Calculated properties

Within HSE06 ΔSCF, a Si atom (bonded to 3 C at 1.87 to 1.93 Å and 1 Si at 2.44 Å; 2.1 Å from the defect's centre; 0.7 Å into the 4H-SiC from the interface) at an O vacancy with added H (charge +1; 0.7 Å into the amorphous SiO2 from the interface) in a stack of SiO2 layer on the 4H-SiC(11-20) surface (remark: atoms' shifts narrowly missed their lab check; one small model of the interface; the passivant doesn't stay bonded at the defect; the frozen core made Si's shifts 12% too large in test molecules) is found to have a core-level Si 2p binding-energy shift (relative to the mean line inside the 4H-SiC without the defect) of 0.70 eV.

Vanadium substituting for Ga in gallium arsenide GaAs (charge 0, spin 1, about Td symmetry, nucleus: V with 4 As at 2.47 Å, part of the defect and with the most spin) was studied in DD-PBE0 on HSE06 geometries (remark: transition-metal guests' couplings missed their lab check; the orbital term is left out, and may be large), where its isotropic ⁵¹V hyperfine coupling a equals -49.7 MHz and its axial ⁵¹V hyperfine coupling b (A∥ = a + 2b) equals 0.00 MHz.

An O atom (bonded to 2 Ga and 1 Zn; 2.42 Å from the defect) at interstitial H (charge +1; as a hydroxyl; nearest metals Ga at 2.5 Å, Ga at 2.5 Å, Ga at 2.8 Å, Zn at 3.1 Å and Zn at 3.3 Å) in amorphous gallium zinc oxide with an atomic Ga:Zn ratio of 5:1 was studied in r2SCAN meta-GGA (remark: such values missed their lab check; a learned potential made the glass), where its quadrupole coupling C_Q of ¹⁷O equals 5.72 MHz and its field-gradient asymmetry η equals 0.20.

Within r2SCAN with semicore states, an In atom (bonded to 5 O at 2.05 to 2.22 Å) in non-crystalline In–Ga–Zn oxide with [In]:[Ga]:[Zn] = 2:1:3 (quenched sample no. 5, free of defects) (remark: such values missed their lab check, which had only other elements; a learned potential made the glass) is found to have a quadrupole coupling C_Q of ¹¹⁵In of 258 MHz.

Within r2SCAN with semicore states, a Ga atom (bonded to 4 O at 1.81 to 1.94 Å) in amorphous In-Ga-Zn oxide (In:Ga:Zn = 1:2:1) (defect-free, quenched sample 6) (remark: such values missed their lab check; a learned potential made the glass) is found to have a quadrupole coupling C_Q of ⁷¹Ga of 19.9 MHz.

Within HSE06 hybrid DFT, C substituting for O adjacent to Ti substituting for Zr in monoclinic ZrO2 in P2_1/c (charge +1, spin 1/2, on the O site with 3 Zr at a mean 2.09 Å, about C1 symmetry, nucleus: O with 3 Zr at 2.04 to 2.15 Å, 2.85 Å from the atom with the most spin) (remark: this charge is never the stable one) is found to have a principal ¹⁷O hyperfine value (smallest in size) of -9.85 MHz, a principal ¹⁷O hyperfine value (middle in size) of -9.97 MHz, a principal ¹⁷O hyperfine value (largest in size) of -23.0 MHz and a core-polarization part of the isotropic ¹⁷O hyperfine coupling of 3.33 MHz.

Cl diffusion along the coincidence interface of Rh(111) with two sheets of graphene (supercell with 13:16 surface unit cells, rotation angle 13.9°, in-plane strains in graphene of -1.6% and -1.6%) was studied in rev-vdW-DF2 (remark: the same calculation in r2SCAN missed its lab check; an idealized interface), where its energy of the substitutional Cl above the most stable state of Cl there equals 0.08 eV, its energy of the pair of substitutional Cl and a vacancy on Rh sites above the most stable state of Cl there equals 0.63 eV and its energy of the Cl interstitial or interstitialcy above the most stable state of Cl there equals 0.00 eV.

Within HSE06 ΔSCF on r2SCAN+rVV10 geometries, a surface O atom (bonded to Si, and to Hf of the adsorbate; 0.4 Å below the adsorbate-free surface's top heavy atom) beside the adsorbed product of the step O-Hf(NEtMe)3* + HCOOH → O-Hf(NEtMe)2(O2CH)* + HNEtMe (earlier: Hf(NEtMe)4 binds at O-H and loses NEtMe as HNEtMe) on α-cristobalite SiO2(101) surface with 4.9 single silanol groups per nm² (at a coverage of 0.61/nm²) (remark: its lab check passed, but had no case like this; the product may have lower forms) is found to have a core-level O 1s binding energy (from the vacuum level of the adsorbate-free surface, calibrated to one measured line) of 536.75 eV and a core-level O 1s binding-energy shift (relative to the substrate's own line) of -1.20 eV.

Within r2SCAN meta-GGA, nitrogen substituting for oxygen in amorphous indium gallium oxide with In:Ga = 1:5 (charge -1, as a nitride ion, with N bonded to Ga at 1.84 Å, Ga at 1.84 Å, In at 2.02 Å) (remark: a learned potential made the glass) is found to have a highest harmonic wavenumber of the defect's atoms, with the host held of 851 cm-1 and a Bader charge of that N of -1.57 e.

Within transition-state theory with Eckart tunneling on ωB97M-V//ωB97X-D3(BJ), the gas-phase reaction of IrH(CO)3 with CH3CH2I giving the oxidative-addition product IrH(C2H5)I(CO)3 (remark: this method missed its lab check on rates; may be far slower at low pressure; backside and radical paths weren't searched) is found to have a log10 of the rate constant in cm³ molecule⁻¹ s⁻¹ (100 °C, high-pressure limit) of -31.0, a log10 of the rate constant in cm³ molecule⁻¹ s⁻¹ (200 °C, high-pressure limit) of -27.7, a log10 of the rate constant in cm³ molecule⁻¹ s⁻¹ (300 °C, high-pressure limit) of -25.6 and a log10 of the rate constant in cm³ molecule⁻¹ s⁻¹ (400 °C, high-pressure limit) of -24.0.

Within TASK, substitutional Mg on an Ga site near the amorphous HfO2/amorphous InGa3Zn2O8 interface (0.5 Å from interface 2 in a-InGa3Zn2O8, coordinated by 4 O) (remark: one site in one model; involves a charge at which the stack's own anions bond to each other; the same calculation in HSE06 missed its lab check) is found to have an effective correlation energy U (charge 0) of -0.53 eV.

The band of the wag of NH2 bonded to Si (4 modes per cell) on silicon (100)-(2×1) surface with one NH2 group and one hydrogen atom per dimer and the groups lined up on one side of the row (A_cell = 1.2 nm²) was studied in r2SCAN+rVV10, where its harmonic wavenumber (intensity-weighted mean) equals 528 cm-1 and its harmonic wavenumber with D in place of H equals 428 cm-1.

Within r2SCAN on HSE06 geometries, N on P's site next to interstitial H in zinc-blende InP in F-43m (charge 0, spin 1/2, about C3v symmetry, nucleus: P with 4 In at 2.55 to 2.56 Å, 6.34 Å from the atom with the most spin, mean of 3 alike) (remark: the isotropic part lacks core polarization) is found to have an isotropic ³¹P hyperfine coupling a of 55.5 MHz and an axial ³¹P hyperfine coupling b (A∥ = a + 2b) of 5.31 MHz.

the aqueous cleavage of the Si-Si bond of SiF3-SiH2OH (a cluster model of silicon) by HF2⁻ (3 further explicit waters, etchant at 1 mol/L, associative path) was studied in ωB97M-V/SMD//B3LYP-D4 (remark: this method missed its lab check), where its Gibbs energy of the third intermediate relative to the separated reactants (with the bond broken and a new group on the center, 25 °C) equals 11.5 kJ/mol, its Gibbs energy of the fourth transition state relative to the separated reactants (Si-O forms, 25 °C) equals 22.7 kJ/mol, its Gibbs energy of the fourth intermediate relative to the separated reactants (with the bond broken and a new group on the center, 25 °C) equals -2.6 kJ/mol, its Gibbs energy of the fifth transition state relative to the separated reactants (3 H transfers, 25 °C) equals 12.7 kJ/mol and its Gibbs energy of the product complex relative to the separated reactants (25 °C) equals -181.1 kJ/mol.

Li on Ga's site next to interstitial H in beta-Ga2O3 in C2/m (on the Ga site with 4 O neighbours at a mean 1.84 Å, net spin 1 μB at charge +2 and 2 μB at charge +1) was studied in HSE06 hybrid DFT (remark: the same atoms are lower as another defect; from an extrapolated curve; such values missed their lab check), where its relaxation energy (charge +1, from the geometry of charge +2) equals 4.17 eV and its Huang Rhys factor (charge +1, from the geometry of charge +2) equals 130.

Within ωB97M-V/SMD//B3LYP-D4, the second intermediate in the aqueous cleavage of the Si-O bond of Si(OH)2F-OH by acid hydrolysis with H3O⁺ (3 further explicit waters, etchant at 1 mol/L, associative path; at this point: adduct) is found to have a Si-O Wiberg bond order (bond to the leaving group) of 0.57, an intrinsic atomic orbital charge on the central Si of 1.96 e and an intrinsic atomic orbital charge on the leaving O of -0.74 e.

Within rev-vdW-DF2, CH2CHC_ads on platinum (111) is found to have a shortest bond from adsorbate C to surface Pt of 1.97 Å, a longest C-C bond length within the adsorbate of 1.50 Å and a C-H bond length within the adsorbate of 1.10 Å.

Within TASK on r2SCAN geometries, c-SrTiO3:Ce (Pm-3m) with Ce_Sr on 6.25% of Sr sites, 1.0×10²¹ cm⁻³ (neutral dopants on a regular lattice, r2SCAN cell of the dopant-free crystal, SOC off) (remark: not checked against measurements; forms that distort the whole host were lower) is found to have a calculated mean energy of the majority-spin impurity band in the gap (above the valence band edge) of 2.41 eV, a calculated bottom of the majority-spin impurity band in the gap (above the valence band edge) of 2.38 eV, a calculated top of the majority-spin impurity band in the gap (above the valence band edge) of 2.41 eV, a filling of the majority-spin impurity band in the gap of 100 %, a share on Ce of the majority-spin impurity band in the gap of 94 % and a share on Ce's neighbors of the majority-spin impurity band in the gap of 1 %.

C on the Si sublattice at the Σ5 (210)[001] symmetric tilt GB of NiSi2 with the fluorite structure (substitutional at the most open Si site, one solute per 1.30 nm²) was studied in r2SCAN meta-GGA (remark: not checked against measurements), where its segregation energy from its most stable form, off the lattice sites beside an empty Si site, in bulk NiSi2 (negative if bound) equals -1.95 eV.

Within rev-vdW-DF2, a single Au adatom on monolayer WSe2 under 1.5% of biaxial tension (remark: the same calculation in r2SCAN+rVV10 missed its lab check on barriers) is found to have a hopping diffusion barrier in the easiest direction of 0.047 eV.

The ligand transfer F* + Al(CH3)3 → CH3* + AlF(CH3)2, which hands CH3 to a top Al atom (originally bonded to 5 F) on α-AlF3(01-12) at its fivefold site (1.92 nm² cell) was studied in ωB97M-V//r2SCAN+rVV10 (remark: not checked against measurements), where its energy of the most strongly bound state found (relative to the separated reactants) equals -2.38 eV and its reaction energy (from the most strongly bound state found to the separated products) equals 3.04 eV.

Within transition-state theory on r2SCAN+rVV10, the reaction O-SiHCl2* + H2O → O-SiHCl(OH)* + HCl (co-reactant's ligand exchange; following O-H* + SiHCl3 → O-SiHCl2* + HCl; the grafted Si is bonded to one O of the surface) on non-crystalline InGaZnO4 with 6.9 surface OH per nm² (lateral cell area of 1.16 nm²) (remark: this method missed its lab check on barriers; a higher saddle may lie on the way; a lower path may exist; one patch of a glass that a learned potential made) is found to have a log10 of the rate constant of crossing the barrier in s⁻¹ (from the adsorbed state, 300 °C) of 2.6 and a log10 of the rate constant of crossing the barrier in s⁻¹ (from the adsorbed state, 400 °C) of 3.9.

Within G₀W₀@r2SCAN + r2SCAN+rVV10 relaxation energies, a Pd interstitial in cadmoselite (CdSe) (remark: a lower state may be missing; spin-orbit coupling matters here, and is left out; less sure for a partly filled d or f shell; not converged with the cell's size; not checked against measurements) is found to have a transition level above valence band (+1/0) of 0.73 eV.

the loss of NiPr2 from TaF4(NiPr2) to give TaF4 in the gas phase was studied in r2SCAN-D4//ωB97X-D3(BJ) (remark: not checked against measurements), where its bond dissociation energy at 0 K equals 3.65 eV.